Computed values

SCAN predicts that ordered In0.25Al0.75N (11-20) in R3m (thickness t = 8.0 Å) has an electron affinity of 3.80 eV.

SOGGA gives a V_Ni⁰ center in NiCo3P4 in Pm (periodic cell with 32 atoms) a density of states within about 0.4 eV of the Fermi level of 0.526 states/eV per atom.

HSE03 gives BeLiNaGeSe4 in I-4 a hole mass (harmonic mean over directions) of 0.624 m_e.

r2SCAN meta-GGA predicts that Co3Ir2 in I4/mmm (remark: doubtful) has an energy of formation of 0.04 eV/atom.

TASK gives a Ga_W center in Rh3W in P6_3/mmc (16.7% Ga-doped) a density of states within about 0.4 eV of the Fermi level of 0.671 states/eV per atom.

r2SCAN meta-GGA gives an Ag_Ca center in CaRbH3 in Pm-3m (1-in-8 replacement) a substitution energy of 4.16 eV.

r2SCAN meta-GGA predicts that AlSiCN in P3m1 has a shear modulus (Hill average) of 158.5 GPa, a Young's modulus (Hill average) of 382.7 GPa, an elastic constant C11 of 471.5 GPa, an elastic constant C12 of 119.6 GPa, an elastic constant C13 of 79.61 GPa and an elastic constant C33 of 460.1 GPa.

r2SCAN+D3(BJ) gives ordered InTe0.375Se0.5S0.125 in P3m1 a lattice constant a of 4.120 Å and a lattice constant c of 34.34 Å.

LDA+SOC predicts that Zn2IrGe (0001) in P6_3/mmc (thickness t = 12.3 Å) has a surface energy of 1.31 J/m2.

MACE-MPA-0 (machine-learned potential) gives Sn4Ni2Ca3 in C2/m (remark: without LO-TO splitting) a top optical phonon of 190 cm-1.

DFT (PBEsol) gives ordered Sc3AsSe0.5S1.5 in C2 an energy of formation of -1.78 eV/atom.

DFT (PBEsol) predicts that W2Nb3TaC3 in P3m1 has a density of states within about 0.4 eV of the Fermi level of 0.389 states/eV per atom.

HSE12 predicts that Cu2Pd5Ti (100) in I4/mmm (thickness t = 9.8 Å) has a density of states within about 0.2 eV of the Fermi level of 0.222 states/eV per atom.

HSE06 hybrid DFT gives ZnHg2Te3 (11-20) in P3m1 (thickness t = 4.5 Å) a calculated band gap of 2.26 eV.

r2SCAN+D3(BJ) gives a two-dimensional structure of VTaSnS6 in Cm (1 layer thick) (remark: doubtful: the average over energy may be far from the value at the Fermi level itself, and can even change the other way) a density of states within about 0.2 eV of the Fermi level of 0.129 states/eV per atom.

r2SCAN meta-GGA predicts that a Ga_As center (4-fold site) in Rh4MgSr2As3 in C222 (1-in-9 replacement) has a substitution energy of 0.53 eV.

DFT-LDA predicts that Hg substituting for Zn in ZnMoO4 in P2/c (1 in 4) (remark: doubtful: it includes the strain energy of another functional's geometry) has a substitution energy of 3.00 eV.

r2SCAN meta-GGA gives Cs4HF2Br in Pmmm a mean electron mass of 0.60 m_e.

DFT (PBEsol) gives AlPd7Ge2 (100) in I4/mmm (thickness t = 8.0 Å) a work function of 4.76 eV.

r2SCAN meta-GGA gives a V_W⁰ center (site 3 of 7) in W11NbTa4 in P-4m2 (periodic cell with 32 atoms) a density of states within about 0.4 eV of the Fermi level of 0.556 states/eV per atom.

HISS gives AsS in P212121 a calculated widest gap near the Fermi level of 2.704 eV and a calculated gap between filled and empty levels of 2.704 eV. In experiments on AsS (realgar, P21/c), the optical gap is 2.4 eV (photoconductivity).

DFT (PBEsol) predicts that the (110) surface of EuHg in Pm-3m (8.1 Å film) has a net moment of 3.56 μB/atom.

r2SCAN+rVV10 predicts that a Cr_Ga center in rhombohedral perovskite GaLaO3 (1-in-8 replacement) has a net spin moment of the cell of 3 μB and a largest spin moment on one atom of 2.499 μB.

HSE06 hybrid DFT predicts that a V_Ag⁰ center (site 1 of 2) in Ag3Pt13 in P-6m2 (Pt-rich case, periodic cell with 48 atoms) (remark: doubtful: it includes the strain energy of another functional's geometry) has a defect formation energy of 1.20 eV.

r2SCAN+D3(BJ) gives a two-dimensional structure of Sn3TiS7Se in Pm (2-layer) a cleavage energy of 0.32 J/m2.

HSE06 hybrid DFT predicts that a Cu_i⁰ center in Sn5Cu6Au in P-6m2 (supercell size: 36 atoms, reference: pure elements) (remark: doubtful: it includes the strain energy of another functional's geometry) has a defect formation energy of -0.85 eV.

HSE06 hybrid DFT gives ordered In0.25Al0.75As0.75Sb0.25 (11-20) in P3m1 (thickness t = 4.2 Å) a calculated smallest direct gap of 2.567 eV.

r2SCAN+rVV10 predicts that a sheet of Hf4TiSSe9 in Cm (1 layer) has an electron affinity of 5.39 eV.

r2SCAN meta-GGA gives a N_i⁰ center in TaTi7C4 in R3m (supercell size: 24 atoms, reference: pure elements) a defect formation energy of -4.26 eV.

HSE06 hybrid DFT gives a Sb_Sn center in ordered Sn0.125Ge0.625Si0.25 in Pmm2 (1-in-4 replacement) a calculated widest gap near the Fermi level of 0.539 eV and a calculated gap between filled and empty levels of 0.000 eV.

DFT-LDA predicts that ScNi2Zn10 in P-1 has a density of states within about 0.4 eV of the Fermi level of 0.441 states/eV per atom.

r2SCAN meta-GGA predicts that a P_O center (site 1 of 4) in IrYO4 in P2_1/c (1-in-32 replacement) has a density of states within about 0.4 eV of the Fermi level of 0.501 states/eV per atom.